{"formula": "stannite CuZn2GaSe4", "sg": "I-42m", "xc": "the RPA on the bulk modulus (on r2SCAN's orbitals)", "B_RPA [GPa]": 71.9}
{"formula": "Hf5ZnSb3", "sg": "No. 193", "case": "(11-22) facet", "xc": "DFT-r2SCAN", "workfunction [eV]": 4.0}